Computed values

Formula, Symmetry, Case, Functional, Remark, Surface formation energy [J m⁻²], experimental value
Fe5Ni6Ga, Immm, (001) surface, r2SCAN, -, 2.27, -
Sr₂CdAs₂ (001) surface, Cmc2₁, -, r²SCAN+rVV10, may be polar, 0.88, -
BaMg2F6, Pnma, (301) surface, r2SCAN, perhaps lowered by a distortion, 0.62, -
CoNiSi₄ (101) surface, P4/mmm, ISPIN = 1, r2SCAN, -, 1.48, -
hexagonal WC (101̄0) surface, P6̄m2, -, PBEsol, -, 4.01, WC (P-6m2): mean surface energy 2.8 J/m²
Pr₂NiIr₃ (101̄1) surface, R3̄m, ISPIN = 1, r2SCAN, -, 1.75, -
AlSb (100) surface, -, -, r²SCAN+rVV10, -, 0.99, -
HfNb₂Mo (331) surface, Fm3̄m, -, r2SCAN, -, 2.33, -
Nb2O5, C2/m, (20-1) surface, r2SCAN, perhaps lowered by a distortion, 0.49, -
SnMo2O8, P2/c, (010) surface, r2SCAN, -, 0.23, -
CaSc₂O₄ (100) surface, Fd3̄m, -, r2SCAN, -, 1.02, -
CaPt₄Ga₂ (110) surface, I4/mmm, -, r2SCAN, -, 0.99, -
Cu2Cd2In, P-3m1, (01-11) surface, r2SCAN, -, 0.81, -
TiSn₂ (111) surface, Fddd, -, r2SCAN, -, 0.98, -
Lu₂Pd₂Sn (211) surface, P4/mbm, -, r2SCAN, -, 1.21, -
SrAg₂Sn₂ (101) surface, I4/mmm, -, r2SCAN, -, 0.72, -
Pd₃Ag₄ (017) surface, Immm, -, r2SCAN, -, 1.17, -
Mg₈Cd₇SnTe₄Se₁₂ (1̄21) surface, P1, -, r2SCAN, -, 0.37, -
Cs3YTe3, C2/m, (001) surface, r2SCAN, -, 0.20, -
CdSbP (111) surface, C2, -, r²SCAN+rVV10, -, 0.61, -
Sr16Ni15IrO48, P-1, (010) surface, r²SCAN+U, -, 0.70, -
Sc4ZrV23Ge24, C2, (001) surface, r2SCAN, -, 1.74, -
Zr3As, P42/n, (211) surface, r2SCAN, -, 1.76, -
Mg₂RuZn₃ (112̄0) surface, R3̄m, -, r2SCAN, -, 1.42, -